Sc8RhPt2 (C2/m) by r2SCAN -> mean Bader basin volume (Sc) 13.2 Å³, mean Bader basin volume (Pt) 39.3 Å³, mean Bader basin volume (Rh) 41.5 Å³
Mg(H2PO4)2·4H2O (P-1) by r²SCAN+rVV10 -> mean Bader basin volume (Mg) 4.6 Å³, mean Bader basin volume (H) 1.6 Å³, mean Bader basin volume (P) 2.8 Å³, mean Bader basin volume (O) 16.7 Å³
Au2SiS3 (Cmc2_1) by r²SCAN+rVV10 -> mean Bader basin volume (Au) 24.4 Å³, mean Bader basin volume (Si) 6.0 Å³, mean Bader basin volume (S) 26.4 Å³
C12H9Cl2NO4 (P-1) by r²SCAN+rVV10 -> mean Bader basin volume (C) 9.1 Å³, mean Bader basin volume (H) 5.1 Å³, mean Bader basin volume (O) 16.4 Å³, mean Bader basin volume (N) 13.2 Å³, mean Bader basin volume (Cl) 28.7 Å³
Sr2Pd3Al5 (Ibam) by r2SCAN -> mean Bader basin volume (Sr) 18.4 Å³, mean Bader basin volume (Pd) 30.7 Å³, mean Bader basin volume (Al) 14.7 Å³
CuAs4S3Cl (Pbcm) by r²SCAN+rVV10 -> mean Bader basin volume (Cu) 13.9 Å³, mean Bader basin volume (As) 24.2 Å³, mean Bader basin volume (S) 25.9 Å³, mean Bader basin volume (Cl) 27.1 Å³
MgTi2Ta (P4/mmm) by r2SCAN -> mean Bader basin volume (Mg) 9.9 Å³, mean Bader basin volume (Ti) 17.0 Å³, mean Bader basin volume (Ta) 28.9 Å³
Ca4Pt3Au (P4/mmm) by r2SCAN -> mean Bader basin volume (Ca) 12.8 Å³, mean Bader basin volume (Pt) 30.4 Å³, mean Bader basin volume (Au) 29.6 Å³
C23H15BrO (P2_1) by r²SCAN+rVV10 -> mean Bader basin volume (C) 10.5 Å³, mean Bader basin volume (H) 6.5 Å³, mean Bader basin volume (O) 13.3 Å³, mean Bader basin volume (Br) 35.4 Å³
BaMnF6 (R-3) by r²SCAN+U -> mean Bader basin volume (Ba) 25.4 Å³, mean Bader basin volume (Mn) 6.1 Å³, mean Bader basin volume (F) 14.3 Å³
Ac6PuO12 (R-3) by r²SCAN+U -> mean Bader basin volume (Ac) 22.6 Å³, mean Bader basin volume (Pu) 14.6 Å³, mean Bader basin volume (O) 16.4 Å³
LaScGe3 (P63/mmc) by r2SCAN -> mean Bader basin volume (La) 22.9 Å³, mean Bader basin volume (Sc) 11.6 Å³, mean Bader basin volume (Ge) 25.7 Å³
Fe4RhPt (F-43m) by r2SCAN -> mean Bader basin volume (Fe) 10.4 Å³, mean Bader basin volume (Rh) 16.3 Å³, mean Bader basin volume (Pt) 18.8 Å³
C16H34N6O4S2 (P-1) by r²SCAN+rVV10 -> mean Bader basin volume (C) 7.9 Å³, mean Bader basin volume (H) 5.8 Å³, mean Bader basin volume (O) 12.6 Å³, mean Bader basin volume (N) 14.2 Å³, mean Bader basin volume (S) 30.6 Å³
NiAl14 (P42/mnm) by r2SCAN -> mean Bader basin volume (Ni) 19.7 Å³, mean Bader basin volume (Al) 15.3 Å³
La2Mg4IrPt (Amm2) by r2SCAN -> mean Bader basin volume (La) 25.8 Å³, mean Bader basin volume (Mg) 11.9 Å³, mean Bader basin volume (Ir) 44.4 Å³, mean Bader basin volume (Pt) 42.2 Å³